First-principles data

CrGaO5Si (Pnnm, No. 58)
functional: DFT-r2SCAN
largest atomic magnetic moment: 2.33 μB
μ_0M: 0.00 T
energy of the lowest non-ferromagnetic order relative to the ferromagnetic state: -33 meV per magnetic atom

Na2O7W2 (P21/c, No. 14)
functional: DFT-r2SCAN
⟨γ⟩_Wulff: 0.43 J/m2
percentage of total facet area from the dominant form in the equilibrium morphology: 46 %
flatness of the minimum-surface-energy crystal shape: 1.84
particle elongation (Gibbs–Wulff construction): 1.14
sphericity Ψ of the equilibrium particle shape: 0.82
energy of formation of a 5 nm nanocrystal: -2.281 eV per atom

Cu6Dy4S9 (P-3m1, No. 164)
functional: DFT-r2SCAN
shear modulus: 34 GPa
E: 89 GPa

CoNi3 (I4/mmm, No. 139)
functional: DFT-r2SCAN
shear modulus: 99 GPa
E: 258 GPa

Ge23Hf12Nb37 (Pm, No. 6), neutral vacant niobium site, Nb-rich growth conditions
functional: DFT-r2SCAN
formation enthalpy: 0.41 eV

Bi2O3 (Pa-3, No. 205)
functional: DFT-HSE06
computed E_g: 4.02 eV
experiment: Bi2O3 (P21/c): band gap 2.8 eV (approximate)

BiCuO2 (P21/m)
functional: r2SCAN+U+rVV10
K_0: 54 GPa

Al2As2TeZn (C2221, No. 20)
functional: DFT-r2SCAN
ΔE_f: -0.56 eV per atom

KSbO3-type BiKO3
functional: DFT-HSE06
computed smallest direct band-gap energy E_g,dir: 2.22 eV
bandgap calculated with spin–orbit coupling (SOC): 2.18 eV
D_calc: 5.88 g/cc
formation energy ΔE_cp relative to the most competing phases: 14 meV atom⁻¹
experiment: BiKO3 (phase not stated): band gap 2.04 eV

MgNPTh (P4/nmm, No. 129)
functional: DFT-r2SCAN
V/N: 19.3 Å^3/atom

PbS (C2/c, No. 15)
functional: DD-r2SCANH with spin-orbit coupling
difference between the lowest direct and fundamental band gaps (E_dir − E_g) in DD-r2SCANH: 0.10 eV

Mg21O24V2 (P2/m, No. 10)
functional: r2SCAN+U
V/N: 9.4 Å^3/atom

Ag11BeMg4 (P4mm, No. 99)
functional: DFT-r2SCAN
shear modulus: 21 GPa
E: 59 GPa

In3LaO9Y2 (Pnma, No. 62)
functional: DFT-HSE06
magnetization M: 0.00 μB per atom

Sr4TaN4 (P-1)
functional: DFT-r2SCAN
V/N: 19.9 Å^3/atom

Cu5LiP2S8 (Pm, No. 6), (011) slab
functional: DFT-r2SCAN
surface energy: 0.26 J/m2